Simulation summary

Q: What does MACE-MPA-0 (machine-learned potential) give for Ti₂In (space group Cmcm)?
A: The lowest optical phonon at the zone centre (negative if imaginary) is 44.48 cm⁻¹.

Q: What does PBEsol give for MnFe₈Pt₃ (space group P2/m) (remark: not the ground state)?
A: The formation energy is -0.01 eV/atom.

Task: estimate the PBEsol result for CaMg₆Lu (space group P6̄m2) (remark: without LO-TO splitting).
Answer: highest zone-center phonon 244 cm-1

Q: What does OFR2 give for ordered Mg₀.₄Hg₀.₄Zn₀.₂Te (space group R3m) (ordering with R3m symmetry, 25% of pairs unlike)?
A: The calculated band gap is 0.46 eV.

Q: What does HSE06 give for Ba₂In (space group P6̄2m)?
A: The elastic constant C11 is 11.32 GPa, the elastic constant C12 is 27.56 GPa, the elastic constant C13 is 10.96 GPa, the elastic constant C33 is 29.47 GPa and the elastic constant C44 is 12.96 GPa.

Task: estimate the MACE-MPA-0 (machine-learned potential) result for IrTl₂AsO₈ (space group Cmmm) (remark: without LO-TO splitting).
Answer: highest zone-center phonon 650 cm-1

Q: What does PBEsol give for MnRhCoSi (space group F4̄3m)?
A: The magnetic moment is 1.25 μB/atom.

Task: estimate the PBEsol result for CsRbAgBi (space group P2₁/m).
Answer: volume 40.1 Å³/atom

Q: What does r2SCAN give for TaV7 (space group I4/mmm) (at 8 GPa)?
A: The change in volume is -3.843 %.

Task: estimate the GAM result for HgHF (space group P4/nmm).
Answer: density of states within about 0.2 eV of the Fermi level 0.194 states/eV per atom

Task: estimate the rVV10 result for C₆H₁₄N₂O₁₀ (space group P1̄).
Answer: formation energy -0.60 eV/atom

Task: estimate the PBEsol+DMFT result for Ni₄AgSn₂Sb (space group I4/mmm) (at the lattice parameters of Ni₄InSn₂Sb).
Answer: calculated band gap 0.00 eV

Task: estimate the PBEsol result for VCuTe2 (space group P21/m) (spins up-up-down-down).
Answer: largest spin moment on one atom 1.658 μB, energy relative to the parallel start 20.23 meV per V atom and density of states within about 0.4 eV of the Fermi level 0.551 states/eV per atom

Q: What does r2SCAN+rVV10 give for NaLi2CrO4 (space group I-42m)?
A: The largest spin moment on one atom is 0.974 μB.

Q: What does PBEsol give for VPd₆In (space group P4/mmm)?
A: The bulk modulus is 194 GPa.

Task: estimate the PBEsol result for Sr2SnO4 (space group P21/c) (+0.8% uniaxial strain along [010]).
Answer: electron effective mass 0.38 m_e

Task: estimate the r2SCAN result for ordered PbSe₀.₅S₀.₅ (space group P4̄m2) (remark: doubtful).
Answer: formation energy -0.43 eV/atom

Q: What does HSE06+D3 give for C₁₆H₈F₆O₆S₂ (space group P1̄) (at p = 3 GPa)?
A: The calculated smallest direct gap is 2.483 eV.

Task: estimate the TM result for Cr₂TaMoC₄ (space group Pmm2) (ordering with Pmm2 symmetry, 22% of pairs unlike).
Answer: density of states within about 0.4 eV of the Fermi level 0.506 states/eV per atom

Q: What does LDA give for WPd₂NiGe₂ (space group P4̄m2) (at p = 3 GPa)?
A: The density of states within about 0.2 eV of the Fermi level is 0.989 states/eV per atom.

Task: estimate the rev-vdW-DF2 result for HfAuAg₄ (space group F4̄3m) (remark: doubtful: it includes the strain energy of another functional's geometry).
Answer: formation energy 0.05 eV/atom

Task: estimate the rVV10 result for P (space group R3̄m).
Answer: hole mass (harmonic mean over directions) 1.417 m_e
Experimentally, P (black phosphorus, Cmce) has a hole mass of 0.146 m_e (single crystal, cyclotron mass, field perpendicular to bc plane, 1.3-3.2 meV, cyclotron resonance).

Q: What does DD-RSH-CAM give for ordered ZnS₀.₈Te₀.₂ (space group I4̄)?
A: The calculated smallest direct gap is 3.244 eV.

Q: What does SCAN give for Ba₂SrZr₂SnO₉ (space group P3̄m1) (remark: doubtful: it includes the strain energy of another functional's geometry)?
A: The formation energy is -3.30 eV/atom.

Q: What does HSE06 give for V₂O₅ (space group C2/c) (at the lattice parameters of Ta₂O₅)?
A: The calculated band gap is 2.56 eV.
As measured, unstrained V2O5 (Pmmn) has a band gap of 2.1 eV.

Q: What does LDA give for Ni5Co2Sn (space group I4/mmm) (at 10 GPa)?
A: The magnetic moment is 0.54 μB/atom.

Q: What does MACE-MPA-0 (machine-learned potential) give for KLaIn₂Cl₆ (space group R3)?
A: The shear modulus (Hill average) is 2.44 GPa, the Young's modulus (Hill average) is 6.85 GPa, the elastic constant C11 is 19.37 GPa, the elastic constant C12 is 15.78 GPa, the elastic constant C13 is 8.40 GPa and the elastic constant C33 is 12.40 GPa.

Q: What does r2SCAN give for CdPb4S4Se (space group R3m) (+1.5% uniaxial strain along [11-20])?
A: The volume is 26.0 Å³/atom.

Task: estimate the HSE06 result for Sc3CoAg2 (space group Cmmm) (-1.2% biaxial strain in the (001) plane).
Answer: volume 18.3 Å³/atom

Q: What does optPBE-vdW give for AgAuGa2Se4 (space group Ama2) (remark: doubtful: it includes the strain energy of another functional's geometry)?
A: The energy relative to the I-4 order is 53.22 meV/atom.

Task: estimate the HSE06 result for BaCaCdSb2 (space group Cmc21) (+1% uniaxial strain along [100]).
Answer: calculated band gap 0.71 eV

Task: estimate the LDA result for VFeNi₂ (space group P4/mmm) ((001) biaxial strain, ε = +1%) (remark: doubtful).
Answer: density of states within about 0.2 eV of the Fermi level 0.842 states/eV per atom, mean Fermi velocity 1.857 10⁵ m/s, spin polarisation near the Fermi level -84.89 % and largest spin moment on one atom 1.344 μB